Computed values

Task: estimate the revPBE result for Cu3Au-type Ni3Pt.
Answer: near-Fermi-level density of states (DOS, window half-width ≈ 0.2 eV) 1.629 states/eV per atom, spin polarisation in the vicinity of the Fermi level -75.92 % and max. atomic spin moment m_s 0.752 μB

Q: What does r²SCAN give for ordered Hf0.75Zr0.25O2 (No. 111)?
A: The conduction-band effective mass is 0.94 m0.

Task: estimate the PET-MAD-S 1.6 (machine-learned potential) result for TaWMoP3 (No. 8) (biaxially strained by -3% in the (100) plane, cell otherwise fixed).
Answer: strain energy E_s 40.34 meV per atom and avg. in-plane stress (+ = tension) -15.69 GPa

Q: What does PBE+D3 give for Sn3S5Se (No. 156) (ε_[11-20] = +1%, uniaxial)?
A: The calculated band gap E_g is 0.74 eV.

Q: What does TPSS give for HfPtSe3Te (No. 156) ((0001) in-plane biaxial strain of +2%)?
A: The calculated band gap E_g is 0.00 eV.

Task: estimate the r²SCAN result for a 2D sheet of TaSnSe4.
Answer: near-Fermi-level density of states (DOS, window half-width ≈ 0.2 eV) 0.432 states/eV per atom

Q: What does PET-OMat-S (machine-learned potential) give for Al2In2BiAs2Sb (No. 25)?
A: The mean atomic volume is 30.4 Å³/atom.

Q: What does GGA-PBE give for Au5Cu3Sn8 (No. 12) ((001) in-plane biaxial strain of +0.75%)?
A: The near-Fermi-level density of states (DOS, window half-width ≈ 0.4 eV) is 0.370 states/eV per atom, the strain energy E_s is 0.805 meV per atom and the avg. in-plane stress (+ = tension) is 0.735 GPa.

Task: estimate the PBE+D3(BJ) result for a 2D sheet of Sb2Te3 (-3% in-plane biaxial strain).
Answer: valence band maximum below the vacuum level 4.49 eV

Q: What does MACE-MPA-0 (machine-learned potential) give for ordered Ta0.4Nb0.6P (No. 71)?
A: The mean atomic volume is 16.0 Å³/atom.

Q: What does PET-OMat-S (machine-learned potential) give for NbNi2In (No. 123)?
A: The elastic tensor component C44 is 40.56 GPa and the isotropic Poisson ratio (VRH) is 0.351.

Task: estimate the GGA-PBE result for Cu2H2OS (Pm) (remark: doubtful).
Answer: lattice constant c 4.354 angstrom and conventional-cell β 90.87 deg

Task: estimate the PET-MAD-S 1.6 (machine-learned potential) result for SnSi5C6 (P3m1) (at 15 GPa).
Answer: mean atomic volume 10.5 Å³/atom

Q: What does GGA-PBE give for Co2PtPd (No. 65) (uniaxial [001] strain of +2%, laterally clamped)?
A: The total magnetic moment per atom is 1.14 μ_B/atom.

Task: estimate the GGA-PBEsol result for PtAuGe2 (Pnnm).
Answer: mean atomic volume 17.9 Å³/atom

Q: What does GGA-PBE give for ordered NiGe0.5Si0.5 (No. 4)?
A: The a-axis lattice constant is 4.653 angstrom, the lattice parameter b is 4.552 angstrom, the lattice constant c is 4.705 angstrom, the crystallographic density D_x is 7.274 g/cm^3, the mean nearest-neighbour distance is 2.376 angstrom and the conventional-cell β is 91.98 deg.